Simulation summary

Crystal & Symmetry & Theory & Remark & ΔE$_f$ [eV per atom] & lab value \\
\hline
Sr2SSe & P4/mmm & rSCAN & doubtful: it includes the strain energy of another functional's geometry & -2.40 & - \\
AuSn & P2/m, monoclinic & OFR2 & doubtful: it includes the strain energy of another functional's geometry & 0.03 & AuSn (hexagonal, P63/mmc): formation enthalpy = -30.5 kJ/mol, or -0.158 eV/atom (298 K) \\
TaIr2In & Fm-3m & OFR2 & - & -0.24 & - \\
ZrTi$_4$C$_5$ & I4/m, tetragonal & PET-OMAD-S (machine-learned potential) & - & -0.88 & - \\
InAlSe3 & C2/m & HSE06+D3(BJ) & - & -0.71 & - \\
CeLiGe & P6$_3$/mmc, hexagonal & PET-OMat-S (machine-learned potential) & - & -0.56 & - \\
Na2ScInI4Br2 & P-1 & LDA & - & -1.52 & - \\
K2OsO2Br4 & I4/mmm & LDA & - & -1.36 & - \\
MgZn3S3Se & Cm & r²SCAN & - & -1.11 & - \\
Mg$_2$CuGaTe$_4$ & I-42m, tetragonal & BEEF-vdW & - & -0.56 & - \\
Hf4Ge4SeS3 & I4mm & HSE06 & - & -1.14 & - \\
KHI$_2$ & I4/mcm, tetragonal & r²SCAN+D3(BJ) & - & -1.05 & - \\
BaSr$_3$Zn$_2$ & P4mm, tetragonal & optB88-vdW & - & -0.21 & - \\
TiTaNb & I4mm, tetragonal & AM05 & - & 0.05 & - \\
AuAgSn & P4/nmm, tetragonal & AM05 & - & -0.13 & - \\
Mo$_2$Al & Cmcm, orthorhombic & LDA & - & -0.12 & - \\
In$_4$GeSb$_2$Se & I-42m, tetragonal & r²SCAN & - & -0.27 & - \\
Sr$_2$LaCu & P4mm, tetragonal & LDA & - & 0.05 & - \\
HfPdCu & P4/nmm, tetragonal & PET-OMat-S (machine-learned potential) & - & -0.53 & - \\
Hf$_2$MoN & Immm, orthorhombic & PBEsol & - & -0.72 & - \\
CdZnPb$_2$Bi$_4$ & I-4, tetragonal & LDA & - & 0.15 & - \\
Mg$_5$S$_4$Se & I4/mmm, tetragonal & AM05 & - & -1.34 & - \\
SrAu$_2$ZnSn & I-4m2, tetragonal & r²SCAN & - & -0.55 & - \\
Li2CdZnP2 & R3m & r²SCAN & - & -0.60 & - \\